## gas-phase reaction NbCl5 + H2O → NbCl4(OH) + HCl
PBE0-D3(BJ) results
imaginary frequency of the transition state (absolute value): 545 cm⁻¹
d(O-H) of the breaking bond in the transition state: 1.396 Å
d(Nb-Cl) of the breaking bond in the transition state: 2.791 Å
transition-state Cl-H bond length (bond being formed): 1.423 Å
transition-state Nb-O bond length (bond being formed): 2.025 Å

## an isolated pair of neutral Ta and Re atoms, lowest electronic state found
scalar-relativistic r²SCAN results
energy separation of the two lowest-lying electronic configurations found at an internuclear distance of 1 Å: 0.29 eV
energy separation of the two lowest-lying electronic configurations found at an internuclear distance of 1.1 Å: 0.32 eV
energy separation of the two lowest-lying electronic configurations found at an internuclear distance of 1.2 Å: 0.34 eV
energy separation of the two lowest-lying electronic configurations found at an internuclear distance of 1.3 Å: 0.38 eV
energy separation of the two lowest-lying electronic configurations found at an internuclear distance of 1.4 Å: 0.46 eV
energy separation of the two lowest-lying electronic configurations found at an internuclear distance of 1.5 Å: 0.61 eV

## interstitial metal atom, La, in a-SiN:H with hydrogen concentration of 20 at.%, q = +3, ensemble mean over amorphous models, lowest-energy site in each
DFT (r2SCAN) results
remark: the glass is a bond-switching model; the guest binds to a flaw of the glass in some cells
atoms-in-molecules (AIM) charge on La: 2.12 e
net magnetic moment (spin): 0 μ_B

## intermetallic YIrSn (Pnma), r²SCAN geometry, b < a < c setting
HSE06 + Boltzmann transport with a constant mean free path results
remark: not checked against measurements
transverse ordinary magnetoresistance Δρ/ρ$_0$ (three-axis mean, B × mean free path = 100 T·nm): 2.3 %
transverse ordinary magnetoresistance Δρ/ρ$_0$ (three-axis mean, B × mean free path = 1000 T·nm): 48 %
longitudinal orbital MR ratio [ρ(B) − ρ(0)]/ρ(0) at Bℓ = 100 T nm, three-axis mean: 0.99 %
longitudinal orbital MR ratio [ρ(B) − ρ(0)]/ρ(0) at Bℓ = 1000 T nm, three-axis mean: 15 %

## a-In–Ga–Zn–O with cation ratio In:Ga:Zn = 3:2:1, In atom (bonded to 4 O; 2.67 Å from the defect) at interstitial H (charge -1; as H on metal; nearest metals Ga at 1.6 Å, In at 2.5 Å, In at 2.7 Å, Ga at 3.2 Å and Ga at 3.3 Å)
DFT (r2SCAN) results
remark: such values missed their lab check, which had only other elements; a learned potential made the glass; usually not the lowest form at this charge; includes a lasting rearrangement of the glass; the sign means little, as η is near 1
¹¹⁵In nuclear quadrupole coupling constant (C_Q): 208 MHz
quadrupole asymmetry parameter η: 0.95

## Hf$_{0.5}$Zr$_{0.5}$O$_2$ in the orthorhombic Pbcn structure with 6.25% Lu on the cation sublattice and 1.56% charge-compensating vacancies on the O sublattice, no applied stress, one SQS realization with cell contents Hf$_{15}$Zr$_{15}$Lu$_2$O$_{63}$
r²SCAN+rVV10 results
remark: not checked against measurements
energy above the polar orthorhombic phase (Pca2_1): 116.8 meV per formula unit

## Si (Fd$\bar{3}$m), ordered substitutional alloy with B occupying 1/8 of the Si sites, cell formula Si$_7$B, SG P$\bar{4}$3m, charge 0, tensile axis [111], other σ$_{ij}$ = 0
DFT (r2SCAN) results
lateral strain in the [1$\bar{1}$0] direction at 1% elongation: -0.3 %
lateral strain in the [1$\bar{1}$0] direction at 2.5% elongation: -0.6 %
lateral strain in the [1$\bar{1}$0] direction at 5% elongation: -1.3 %
lateral strain in the [1$\bar{1}$0] direction at 7.5% elongation: -1.8 %
lateral strain in the [1$\bar{1}$0] direction at 10% elongation: -2.1 %
lateral strain in the [1$\bar{1}$0] direction at 12.5% elongation: -2.4 %

## a-InZnO (In:Zn = 2:1), O atom (bonded to 3 In and 1 Zn; 3.05 Å from the defect) at an O vacancy (charge 0; the missing O was bonded to 3 In; nearest metals In at 1.6 Å, In at 2.0 Å, In at 2.3 Å, In at 3.6 Å and In at 3.6 Å)
HSE06 on r²SCAN geometries results
remark: such values missed their lab check; a learned potential made the glass; it may ionize in a larger cell
¹⁷O quadrupole coupling C_Q (eQV_zz/h): -3.04 MHz

## gas-phase dissociation NsBu2⁻ → CH3CH2CH(CH3)N + CH3CHCH2CH3⁻, parent molecule: di-sec-butylaminyl radical
ωB97M-V//ωB97X-D3(BJ) results
remark: not checked against measurements
energy change on dissociation at 0 K: 4.17 eV

## Ir(111) surface, no adsorbates or surface termination groups, reaction Cu(acac)2 → Cu(acac)* + acac* (dissociative adsorption), slab model with a 1.02 nm² lateral cell
r²SCAN+rVV10 results
remark: this method missed its lab check on barriers; a higher saddle may lie on the way; a lower path may exist; crowded by its periodic images; the saddle covers only a later part of the step
activation barrier from the start of the path: 0.09 eV
transition-state energy relative to the separated reactants: -2.59 eV
reverse barrier height E$_b$,rev: 0.20 eV
overall barrier height, largest energy difference between any state and a later, higher one: 0.09 eV

## a-HfO$_2$ with a surface OH coverage of 6.7 per nm², reaction OH* + BuCCH → C6H9* + H2O (BuCCH = 1-hexyne), cell footprint 1.19 nm², gas pressure set to 10 Pa
transition-state theory on rev-vdW-DF2//r²SCAN+rVV10 results
remark: this method missed its lab check on sticking probabilities; one patch of a glass that a learned potential made
lg(r$_{net}$ / s⁻¹) per site, competing pathways excluded, T = 150 °C: -5.4
lg(r$_{net}$ / s⁻¹) per site, competing pathways excluded, T = 250 °C: -3.8
lg(r$_{net}$ / s⁻¹) per site, competing pathways excluded, T = 350 °C: -2.8
lg(r$_{net}$ / s⁻¹) per site, competing pathways excluded, T = 450 °C: -2.3

## polar orthorhombic (Pca21) ZrO2 with Al on 6.25% of the cation sites and compensating vacancies on 1.56% of the O sites, clamped to the polar phase's (001) plane at +1% biaxial strain, in its own lowest orientation, one quasi-random Zr30Al2O63 cell
r²SCAN+rVV10 results
remark: not checked against measurements
ΔE relative to the polar Pca2_1 film: -4.4 meV per formula unit